Calculated properties

Calculations on a neutral C vacancy in BaC2N2S2 in C2/c (28-atom cell) with DFT-LDA (remark: doubtful) yield a calculated widest gap near the Fermi level of 1.503 eV.
Calculations on the (11-20) surface plane of GaAlO3 in No. 148 (7.4 Å film) with DFT (PBEsol) yield an electron affinity of 4.9 eV.
With DFT-LDA, we obtain for the (11-20) surface plane of GaAl4Sb5 in No. 160 (8.7 Å film) an ionization energy of 4.9 eV.
With PBEsol+D3(BJ), we obtain for the (11-20) surface plane of InGa2AsSb2 in No. 156 (8.8 Å film) (remark: doubtful: it includes the strain energy of another functional's geometry) a surface energy of 0.7 J/m2.